First-principles data

compound; space group; system; theory; remark; highest-frequency Γ mode without LO–TO splitting [cm-1]
hexagonal Au2C; P63/mmc; on the lattice of Au2B; HSE06; without LO-TO splitting; 256
tetragonal SiTa2; I4/mcm; -2.4% biaxial strain in the (110) plane; PBEsol; without LO-TO splitting; 482